Computed values

4H-CSi, Ag diffusing interstitially, path: the lowest for long-range travel within one plane, charge +1 by hybrid DFT (HSE06) (remark: a rival form or path lies close; not checked against measurements) => lowest principal value of the saddle's elastic dipole less the ground state's orientation average (positive if it expands the crystal) -4.3 eV, middle principal value of the saddle's elastic dipole less the ground state's orientation average (positive if it expands the crystal) -0.9 eV, highest principal value of the saddle's elastic dipole less the ground state's orientation average (positive if it expands the crystal) 12.2 eV
monoclinic ZrO2 (P21/c), Zn migration by the interstitial mechanism, path: the lowest for long-range travel within one plane, charge +2 by hybrid DFT (HSE06) (remark: a rival form or path lies close; not checked against measurements) => lowest principal value of the saddle's elastic dipole less the ground state's orientation average (positive if it expands the crystal) -4.4 eV, middle principal value of the saddle's elastic dipole less the ground state's orientation average (positive if it expands the crystal) 17.1 eV, highest principal value of the saddle's elastic dipole less the ground state's orientation average (positive if it expands the crystal) 21.5 eV
fluorite-type CoSi₂ (Fm3̄m), vacancy-assisted diffusion of substitutional Ag on Co sites, path: the lowest for long-range travel by DFT (r2SCAN) (remark: not checked against measurements) => lowest principal value of the saddle's elastic dipole less the ground state's orientation average (positive if it expands the crystal) 3.1 eV, middle principal value of the saddle's elastic dipole less the ground state's orientation average (positive if it expands the crystal) 5.6 eV, highest principal value of the saddle's elastic dipole less the ground state's orientation average (positive if it expands the crystal) 9.4 eV
AsGa, vacancy-assisted diffusion of substitutional N on As sites, path: the lowest for long-range travel, charge +1 by DFT (r2SCAN) (remark: a rival form or path lies close; this method missed its lab check) => lowest principal value of the saddle's elastic dipole less the ground state's orientation average (positive if it expands the crystal) -3.4 eV, middle principal value of the saddle's elastic dipole less the ground state's orientation average (positive if it expands the crystal) 3.1 eV, highest principal value of the saddle's elastic dipole less the ground state's orientation average (positive if it expands the crystal) 12.9 eV
theta-TaN (P-6m2), Ga migration by the vacancy mechanism, path: the lowest for long-range travel within one plane, on Ta's site, paired with a vacancy of Ta by DFT (PBEsol) (remark: a rival form or path lies close; not checked against measurements) => lowest principal value of the saddle's elastic dipole less the ground state's orientation average (positive if it expands the crystal) 3.1 eV, middle principal value of the saddle's elastic dipole less the ground state's orientation average (positive if it expands the crystal) 11.1 eV, highest principal value of the saddle's elastic dipole less the ground state's orientation average (positive if it expands the crystal) 11.7 eV
GaInO₄Zn (P2/m), S diffusing interstitially, with its cations ordered, path: the lowest for long-range travel along one line, charge 0 by DFT (r2SCAN) (remark: a rival form or path lies close; not checked against measurements) => lowest principal value of the saddle's elastic dipole less the ground state's orientation average (positive if it expands the crystal) -10.2 eV, middle principal value of the saddle's elastic dipole less the ground state's orientation average (positive if it expands the crystal) 2.1 eV, highest principal value of the saddle's elastic dipole less the ground state's orientation average (positive if it expands the crystal) 10.0 eV
β-N₄Si₃, Ag diffusing interstitially, path: the lowest for long-range travel along one line, charge +1 by hybrid DFT (HSE06) (remark: not checked against measurements) => lowest principal value of the saddle's elastic dipole less the ground state's orientation average (positive if it expands the crystal) -0.3 eV, middle principal value of the saddle's elastic dipole less the ground state's orientation average (positive if it expands the crystal) 0.3 eV, highest principal value of the saddle's elastic dipole less the ground state's orientation average (positive if it expands the crystal) 0.3 eV
Mo, vacancy-assisted diffusion of substitutional Mn on Mo sites, path: the lowest for long-range travel by DFT (r2SCAN) (remark: a rival form or path lies close; the same calculation in PBEsol missed its lab check) => lowest principal value of the saddle's elastic dipole less the ground state's orientation average (positive if it expands the crystal) -5.3 eV, middle principal value of the saddle's elastic dipole less the ground state's orientation average (positive if it expands the crystal) 0.2 eV, highest principal value of the saddle's elastic dipole less the ground state's orientation average (positive if it expands the crystal) 1.6 eV
alpha-Ti (P63/mmc), W migration by the vacancy mechanism, path: the lowest for long-range travel within one plane, on Ti's site, paired with a vacancy of Ti by DFT (r2SCAN) (remark: a rival form or path lies close; the same calculation in PBEsol missed its lab check) => lowest principal value of the saddle's elastic dipole less the ground state's orientation average (positive if it expands the crystal) -5.5 eV, middle principal value of the saddle's elastic dipole less the ground state's orientation average (positive if it expands the crystal) -4.3 eV, highest principal value of the saddle's elastic dipole less the ground state's orientation average (positive if it expands the crystal) 5.3 eV
alpha-quartz GeO₂ (P3₁21), F diffusing interstitially, path: the lowest for long-range travel along one line, charge -1 by DFT (PBEsol) (remark: a rival form or path lies close; not checked against measurements) => lowest principal value of the saddle's elastic dipole less the ground state's orientation average (positive if it expands the crystal) -3.3 eV, middle principal value of the saddle's elastic dipole less the ground state's orientation average (positive if it expands the crystal) -3.3 eV, highest principal value of the saddle's elastic dipole less the ground state's orientation average (positive if it expands the crystal) 0.1 eV
baddeleyite-type HfO₂, vacancy-assisted diffusion of substitutional Nb on Hf sites, path: the lowest for long-range travel along one line, charge -3 by DFT (r2SCAN) (remark: a rival form or path lies close; not checked against measurements) => lowest principal value of the saddle's elastic dipole less the ground state's orientation average (positive if it expands the crystal) -7.7 eV, middle principal value of the saddle's elastic dipole less the ground state's orientation average (positive if it expands the crystal) 8.4 eV, highest principal value of the saddle's elastic dipole less the ground state's orientation average (positive if it expands the crystal) 13.2 eV
cubic In₂O₃, Zn diffusing interstitially, path: the lowest for long-range travel, charge +2 by DFT (r2SCAN) (remark: not checked against measurements) => lowest principal value of the saddle's elastic dipole less the ground state's orientation average (positive if it expands the crystal) -1.0 eV, middle principal value of the saddle's elastic dipole less the ground state's orientation average (positive if it expands the crystal) 8.5 eV, highest principal value of the saddle's elastic dipole less the ground state's orientation average (positive if it expands the crystal) 10.5 eV
β-Ga2O3 (C2/m), Cu migration by the interstitial mechanism, path: the lowest for long-range travel along one line, charge +2 by DFT (r2SCAN) (remark: a rival form or path lies close; the supercell may bias an open shell's anisotropy; not checked against measurements) => lowest principal value of the saddle's elastic dipole less the ground state's orientation average (positive if it expands the crystal) -12.3 eV, middle principal value of the saddle's elastic dipole less the ground state's orientation average (positive if it expands the crystal) 3.2 eV, highest principal value of the saddle's elastic dipole less the ground state's orientation average (positive if it expands the crystal) 4.2 eV
MgO, Ag diffusing interstitially, path: the lowest for long-range travel, charge +1 by DFT (r2SCAN) (remark: a rival form or path lies close; not checked against measurements) => lowest principal value of the saddle's elastic dipole less the ground state's orientation average (positive if it expands the crystal) -18.1 eV, middle principal value of the saddle's elastic dipole less the ground state's orientation average (positive if it expands the crystal) 6.8 eV, highest principal value of the saddle's elastic dipole less the ground state's orientation average (positive if it expands the crystal) 11.4 eV
HfSiO4 (I41/amd), B migration by the interstitial mechanism, path: the lowest for long-range travel along one line, charge -1 by DFT (r2SCAN) (remark: a rival form or path lies close; not checked against measurements) => lowest principal value of the saddle's elastic dipole less the ground state's orientation average (positive if it expands the crystal) -23.4 eV, middle principal value of the saddle's elastic dipole less the ground state's orientation average (positive if it expands the crystal) -9.8 eV, highest principal value of the saddle's elastic dipole less the ground state's orientation average (positive if it expands the crystal) 0.4 eV
wurtzite BeO (P63mc), C migration by the vacancy mechanism, path: the lowest for long-range travel within one plane, on O's site, paired with a vacancy of O, charge 0 by DFT (r2SCAN) (remark: a rival form or path lies close; not checked against measurements) => lowest principal value of the saddle's elastic dipole less the ground state's orientation average (positive if it expands the crystal) -5.6 eV, middle principal value of the saddle's elastic dipole less the ground state's orientation average (positive if it expands the crystal) 8.9 eV, highest principal value of the saddle's elastic dipole less the ground state's orientation average (positive if it expands the crystal) 13.7 eV